TiCuAl2 (R3m)
functional: PET-OMat-S (machine-learned potential)
elastic constant C44: 44.86 GPa
Poisson's ratio (Hill average): 0.292
longitudinal speed of sound in a polycrystal: 6.117 km/s
transverse speed of sound in a polycrystal: 3.314 km/s
elastic Debye temperature: 445.6 K

RuCu3Al4 (P4/mmm)
functional: MACE-MPA-0 (machine-learned potential)
elastic constant C44: 78.48 GPa
Poisson's ratio (Hill average): 0.310
longitudinal speed of sound in a polycrystal: 5.965 km/s
transverse speed of sound in a polycrystal: 3.128 km/s
elastic Debye temperature: 439.7 K

Ti2WC2Si (P3m1)
functional: PET-MAD-S 1.6 (machine-learned potential)
elastic constant C44: 161.0 GPa
Poisson's ratio (Hill average): 0.248
longitudinal speed of sound in a polycrystal: 6.705 km/s
transverse speed of sound in a polycrystal: 3.884 km/s
elastic Debye temperature: 560.6 K

NbIrCuAl (F-43m)
functional: optB88-vdW
elastic constant C44: 75.06 GPa
Poisson's ratio (Hill average): 0.433